First-principles data

According to MACE-MPA-0 (machine-learned potential), BaAuZn$_2$Ga (space group I4mm, No. 107) has an elastic constant C44 of 24.00 GPa, a Poisson's ratio (Hill average) of 0.330, a longitudinal speed of sound in a polycrystal of 2.979 km/s, a transverse speed of sound in a polycrystal of 1.501 km/s and an elastic Debye temperature of 175.9 K. According to r²SCAN+SOC, Y2AlSi (space group Amm2) has a theoretical band gap of 0.0 eV. According to PBEsol, Ta7Co6 (space group R-3m) (+1% biaxial strain in the (0001) plane, other dimensions held) has a density of states within about 0.4 eV of the Fermi level of 1.049 states/eV per atom, an energy relative to the unstrained cell of 4.728 meV/atom and a mean in-plane stress, positive in tension of 5.515 GPa. At the r2SCAN level, K3Ag2AuAs2 (space group P1) shows a volume of 28 Å³ per atom. At the LDA level, Ni$_2$AuAgPb$_4$ (space group P2/m, No. 10) (remark: doubtful) shows a density of states within about 0.2 eV of the Fermi level of 0.545 states/eV per atom. According to LDA, MgZnLa$_2$In$_2$ (space group C2/m, No. 12) has a density of states within about 0.4 eV of the Fermi level of 0.933 states/eV per atom. According to r2SCAN, Nb$_6$GaBi (space group Pm$\bar{3}$, No. 200) has a formation energy of -0.1 eV per atom. At the GLLB-SC level, ordered MoSe$_{0.25}$Te$_{1.75}$ (space group P3m1, No. 156) (-3.6% (0001) biaxial strain) shows a mean electron effective mass of 0.48 electron masses. According to HSE06, Zn$_4$Sn$_3$SiP$_8$ (space group C2, No. 5) has a volume of 22 Å³ per atom. At the SCAN level, Ag$_2$B (space group P6$_3$/mmc, No. 194) (remark: doubtful: it includes the strain energy of another functional's geometry) shows a formation energy of 0.8 eV per atom. In the lab, SiC (phase not stated) shows a density of 3.2 g/cm³ (fibre). At the rev-vdW-DF2 level, SiC (carborundum) (space group Imm2, No. 44) shows a lattice constant a of 2.917 Å, a lattice constant b of 13.06 Å, a lattice constant c of 5.677 Å, a density of 2.463 g/cm³ and a mean distance to the nearest neighbour of 1.723 Å. According to LAK, BaTl$_2$Se$_2$O$_8$ (space group R$\bar{3}$m, No. 166) has a mean electron effective mass of 0.78 electron masses.